Formula & Symmetry & System & Functional & Remark & ΔE$_{sub}$ [eV] \\
\hline
ordered Ga$_{0.25}$Al$_{0.75}$Sb & Amm2, No. 38 & Te$_{Sb}$ defect (next to 4 Al), 1 in 16 & r2SCAN & - & 0.58 \\
BaSc$_{4}$Al$_{5}$ & P4/mmm, No. 123 & Zn$_{Al}$ defect (site 3 of 3), 1 in 20 & HSE06 & - & 0.08 \\
In2Al5P3As4 & R3m & Sn substituting for P (next to 4 Al), 1 in 9 & r2SCAN & - & 2.75 \\
1T-vanadium disulfide & P$\bar{3}$m1, No. 164 & W$_{V}$ defect, 1 in 9 & MACE-MPA-0 (machine-learned potential) & doubtful: it includes the strain energy of another functional's geometry & 0.56 \\